amorphous SiO2 with one OH group to six Si (modelled as Si36O75H6), one CH4 molecule, at one cell's bottleneck, in a ring of 12 Si and 12 O atoms, centred 2.35 Å from the nearest atom of the undisturbed glass, closest contact H to O 2.11 Å; rev-vdW-DF2 on r2SCAN+rVV10 geometries (remark: not checked against measurements; the glass is a bond-switching model); bottleneck energy of the easiest permeation path through the glass, relative to the permeant in vacuum 0.75 eV; migration energy E_m (deepest site to the peak of the lowest-barrier path across the glass) 1.10 eV
amorphous H12Si108 (a-Si:H, 10 at.% H), one HCl molecule, at one cell's bottleneck, in a ring of 11 Si atoms, centred 1.25 Å from the nearest atom of the undisturbed glass, closest contact H to H 1.99 Å; r2SCAN+rVV10 (remark: not checked against measurements; a learned potential made the glass; for the intact gas, which may also react with the glass); bottleneck energy of the easiest permeation path through the glass, relative to the permeant in vacuum 2.90 eV; migration energy E_m (deepest site to the peak of the lowest-barrier path across the glass) 2.57 eV; ZPE-corrected minus uncorrected permeation barrier 0.06 eV
hydrogenated a-C containing 36 atom % H (C96H54 supercell), one N2 molecule, at one cell's bottleneck, in a ring of 26 C atoms, centred 1.4 Å from the nearest atom of the undisturbed glass, closest contact N to H 1.69 Å; r2SCAN on r2SCAN+rVV10 geometries (remark: not checked against measurements; the glass is a bond-switching model; for the intact gas, which may also react with the glass); bottleneck energy of the easiest permeation path through the glass, relative to the permeant in vacuum 2.55 eV; migration energy E_m (deepest site to the peak of the lowest-barrier path across the glass) 2.59 eV
amorphous Al2O3, one N2 molecule; r2SCAN on r2SCAN+rVV10 geometries (remark: not checked against measurements; a learned potential made the glass; for the intact gas, which may also react with the glass; in some cells a lower path may be missing, or the gas is partly an ion, which semilocal DFT favours, or one of the path's saddles is unconfirmed, so the barrier may be too low, or the gas only turns or shifts at the saddle); overall permeation barrier along the optimal minimum-energy path (MEP) through the glass, referenced to the isolated gas species (5-cell median) 5.38 eV; energy barrier for diffusion along the easiest path through the glass (highest point minus lowest-energy site, median of 5 supercells) 4.29 eV
hydrogenated amorphous silicon nitride (SiN:H) with 20% H (modelled as Si44N62H26), one HF molecule; r2SCAN+rVV10 (remark: not checked against measurements; the glass is a bond-switching model; for the intact gas, which may also react with the glass; may be too low, as a cell with no path isn't counted; in some cells one of the path's saddles is unconfirmed, so the barrier may be too low); overall permeation barrier along the optimal minimum-energy path (MEP) through the glass, referenced to the isolated gas species (3-cell median) 0.19 eV; permeation barrier height ΔE‡ + ΔZPE (highest point of the easiest path through the glass minus the free gas, median of 3 cells) 0.24 eV; energy barrier for diffusion along the easiest path through the glass (highest point minus lowest-energy site, median of 3 supercells) 0.98 eV; diffusion barrier including zero-point energy, from the lowest-energy site to the top of the easiest path through the glass (median over 3 cells) 0.96 eV
hydrogenated amorphous silicon carbide (SiC:H) with 42% H (modelled as Si40C44H60), one HCl molecule, at one cell's bottleneck, in a ring of 9 Si and 9 C atoms, centred 1.59 Å from the nearest atom of the undisturbed glass, closest contact H to H 1.17 Å; PBE0-D3(BJ) on r2SCAN+rVV10 geometries (remark: not checked against measurements; the glass is a bond-switching model; for the intact gas, which may also react with the glass; a lower path may be missing); bottleneck energy of the easiest permeation path through the glass, relative to the permeant in vacuum 2.44 eV; migration energy E_m (deepest site to the peak of the lowest-barrier path across the glass) 2.69 eV
HfO2 glass, one Ne atom, at one cell's bottleneck, centred 1.31 Å from the nearest atom of the undisturbed glass, closest contact Ne to O 2.22 Å; PBE0-D3(BJ) on r2SCAN+rVV10 geometries (remark: not checked against measurements; a learned potential made the glass; bonds of the glass change; the gas only turns or shifts at the saddle; a lower path may be missing); bottleneck energy of the easiest permeation path through the glass, relative to the permeant in vacuum 3.06 eV; migration energy E_m (deepest site to the peak of the lowest-barrier path across the glass) 1.91 eV
borophosphosilicate glass with three B and two P to 14 Si (modelled as Si28B6P4O75), one H2O molecule, at one cell's bottleneck, in a ring of 7 Si, 1 B, 3 P and 11 O atoms, centred 2.12 Å from the nearest atom of the undisturbed glass, closest contact H to O 1.80 Å; rev-vdW-DF2 on r2SCAN+rVV10 geometries (remark: not checked against measurements; the glass is a bond-switching model); bottleneck energy of the easiest permeation path through the glass, relative to the permeant in vacuum 0.00 eV; migration energy E_m (deepest site to the peak of the lowest-barrier path across the glass) 0.90 eV
amorphous SiO2, one Kr atom, at one cell's bottleneck, in a ring of 9 Si and 9 O atoms, centred 2.18 Å from the nearest atom of the undisturbed glass, closest contact Kr to O 2.70 Å; r2SCAN on r2SCAN+rVV10 geometries (remark: not checked against measurements; a learned potential made the glass); bottleneck energy of the easiest permeation path through the glass, relative to the permeant in vacuum 1.92 eV; migration energy E_m (deepest site to the peak of the lowest-barrier path across the glass) 2.04 eV
amorphous Si2N2O, one Ne atom, at one cell's bottleneck, in a ring of 7 Si, 6 N and 1 O atoms, centred 1.86 Å from the nearest atom of the undisturbed glass, closest contact Ne to O 2.14 Å; PBE0-D3(BJ) on r2SCAN+rVV10 geometries (remark: not checked against measurements; a learned potential made the glass); bottleneck energy of the easiest permeation path through the glass, relative to the permeant in vacuum 1.86 eV; migration energy E_m (deepest site to the peak of the lowest-barrier path across the glass) 1.66 eV
phosphorus-doped oxide (PSG) with 1 P per 8 Si (Si32P4O74 cell), one Xe atom; rev-vdW-DF2 on r2SCAN+rVV10 geometries (remark: not checked against measurements; the glass is a bond-switching model; in some cells the gas only turns or shifts at the saddle, or counted from a lower form of the glass); overall permeation barrier along the optimal minimum-energy path (MEP) through the glass, referenced to the isolated gas species (5-cell median) 2.35 eV; energy barrier for diffusion along the easiest path through the glass (highest point minus lowest-energy site, median of 5 supercells) 2.40 eV
non-crystalline silicon oxycarbide containing 9 atom % C but no H (simulation cell Si42C10O64), one Ar atom; r2SCAN+rVV10 (remark: not checked against measurements; the glass is a bond-switching model; in some cells the top is approximate, as no saddle converged); overall permeation barrier along the optimal minimum-energy path (MEP) through the glass, referenced to the isolated gas species (5-cell median) 0.90 eV; permeation barrier height ΔE‡ + ΔZPE (highest point of the easiest path through the glass minus the free gas, median of 5 cells) 0.93 eV; energy barrier for diffusion along the easiest path through the glass (highest point minus lowest-energy site, median of 5 supercells) 1.17 eV; diffusion barrier including zero-point energy, from the lowest-energy site to the top of the easiest path through the glass (median over 5 cells) 1.19 eV
p-OSG (SiCOH) with 2 CH3 per 3 Si (cell composition Si27C18O45H54), one CO2 molecule, at one cell's bottleneck, centred 2.64 Å from the nearest atom of the undisturbed glass, closest contact C to H 2.75 Å; r2SCAN+rVV10 (remark: not checked against measurements; the glass is a bond-switching model; one of the path's saddles is unconfirmed, so the barrier may be too low; a lower path may be missing); bottleneck energy of the easiest permeation path through the glass, relative to the permeant in vacuum -0.18 eV; migration energy E_m (deepest site to the peak of the lowest-barrier path across the glass) 0.20 eV; ZPE-corrected minus uncorrected permeation barrier 0.01 eV
hydrogenated amorphous silicon carbonitride (SiCN:H) with 21% H (modelled as Si46N32C26H28), one H2O molecule; r2SCAN+rVV10 (remark: not checked against measurements; the glass is a bond-switching model; for the intact gas, which may also react with the glass; may be too low, as a cell with no path isn't counted; in some cells a lower path may be missing); overall permeation barrier along the optimal minimum-energy path (MEP) through the glass, referenced to the isolated gas species (4-cell median) 0.95 eV; permeation barrier height ΔE‡ + ΔZPE (highest point of the easiest path through the glass minus the free gas, median of 4 cells) 1.05 eV; energy barrier for diffusion along the easiest path through the glass (highest point minus lowest-energy site, median of 4 supercells) 1.69 eV; diffusion barrier including zero-point energy, from the lowest-energy site to the top of the easiest path through the glass (median over 4 cells) 1.70 eV
F-doped silicon oxide (SiOF) with 7 at.% F (amorphous Si36F8O68 model), one triplet O2 molecule, at one cell's bottleneck, in a ring of 7 Si and 7 O atoms, centred 2.06 Å from the nearest atom of the undisturbed glass, closest contact O to O 2.57 Å; PBE0-D3(BJ) on r2SCAN+rVV10 geometries (remark: not checked against measurements; the glass is a bond-switching model; the search can miss sites where the gas takes an electron or reacts); bottleneck energy of the easiest permeation path through the glass, relative to the permeant in vacuum 0.59 eV; migration energy E_m (deepest site to the peak of the lowest-barrier path across the glass) 0.82 eV
organosilicate glass (SiCOH) with CH2 as a quarter of its bridges (modelled as Si32C16O48H32), one He atom; r2SCAN+rVV10 (remark: not checked against measurements; the glass is a bond-switching model); overall permeation barrier along the optimal minimum-energy path (MEP) through the glass, referenced to the isolated gas species (5-cell median) 0.19 eV; permeation barrier height ΔE‡ + ΔZPE (highest point of the easiest path through the glass minus the free gas, median of 5 cells) 0.23 eV; energy barrier for diffusion along the easiest path through the glass (highest point minus lowest-energy site, median of 5 supercells) 0.23 eV; diffusion barrier including zero-point energy, from the lowest-energy site to the top of the easiest path through the glass (median over 5 cells) 0.24 eV